Calculated properties

Crystal, Case, Theory, Remark, Harmonic vibrational frequency [cm-1], ν̃_harm with H replaced by ²H [cm-1]
α-cristobalite SiO₂(101) slab bearing 4.9 single silanols (≡Si-OH) per square nanometer of surface, "band of the C-C stretch of CH3 bonded to C (the lower in wavenumber of 2 such; one mode per cell) at the reacting site after the step O-HfCl3* + iPrOH → O-HfCl2(OiPr)* + HCl (earlier: HfCl4 binds at O-H and loses Cl as HCl), simulation cell of 1.6 nm²", r2SCAN+rVV10, such values missed their lab check in r2SCAN+rVV10; the product may have lower forms, 868, 733